1. PdNiSi2 (100) surface in Pmn21, No. 31, 8.5 Å thick layer: DFT-PBEsol electronic density of states near the Fermi level (within about 0.2 eV) 0.399 states/eV per atom
2. B2NP (11-20) surface in R3m, No. 160, 8.7 Å thick layer: DFT (LDA) (remark: doubtful: it includes the strain energy of another functional's geometry) surface formation energy 0.8 J/m^2
3. NiCoPtAl3 (110) surface in P4mm, No. 99, 6.1 Å thick layer: DFT-PBE surface formation energy 1.6 J/m^2
4. LiZn (110) surface in Pm-3m, No. 221, 10.7 Å thick layer: PBE+D3(BJ) (remark: doubtful: it includes the strain energy of another functional's geometry) surface formation energy 1.1 J/m^2
5. IrNi2Pt2Al5 in Cm: DFT-PBE electronic density of states near the Fermi level (within about 0.4 eV) 0.382 states/eV per atom
6. ordered Cd0.5Zn0.5S, (11-20) surface slab, about 8 Å thick, orientation given in the ordered crystal's axes, with tellurium in place of the outermost sulfur: HSE06@PBE theoretical energy gap 3.1 eV
7. Ca3BN3 in P4/mmm, No. 123, neutral vacancy on the Ca sublattice (6-fold site), 28-atom simulation cell, with respect to the elemental phases: PBE+D4 (remark: doubtful: it includes the strain energy of another functional's geometry) formation energy E_f 5.0 eV
8. baddeleyite TiO2 (010) surface, 7.3 Å thick layer: DFT-PBE IP 5.7 eV; vs measured: TiO2 (phase not stated): ionisation energy = 7.3 eV
9. Ta2WMo in Immm: SevenNet-0 (machine-learned potential) (remark: without LO-TO splitting) highest phonon wavenumber at q = 0 (without LO–TO splitting) 163 cm-1
10. WCrAl10 in P312, No. 149, Ge-for-Al substitution (site 2 of 5), site fraction 1/30: DFT-PBE cell parameter a 4.880 Å, lattice constant c 8.819 Å, mean distance between the dopant and its 12 nearest neighbours 2.813 Å, lattice volume change on a per-atom basis 0.232 %
11. SnSiSe4, sheet: PW91 (remark: doubtful) work function Φ 5.7 eV
12. TiIrSi2 in Pmc21: DFT-r2SCAN cell parameter a 3.835 Å, b 4.639 Å, lattice constant c 6.360 Å